Calculated properties

According to r2SCAN, the 12 non-hydroxyl O atoms (those within 4 Å of the defect) at interstitial H (charge -1; as a hydroxyl; nearest metals Ga at 2.4 Å, Zn at 2.6 Å, In at 2.8 Å, Zn at 3.3 Å and Zn at 3.4 Å) in low-density a-InGaZnO4 model with ρ = 4.75 g·cm⁻³ (remark: not checked against measurements; a learned potential made the glass; metals trap two of the electrons, and in HSE06 such forms are almost never as stable as charge +1; includes a lasting rearrangement of the glass; without the cell's charged background, about 0.2 eV higher per unit of positive charge) has a site-averaged initial-state O 1s CLBE shift relative to the same sites without the defect of -0.21 eV.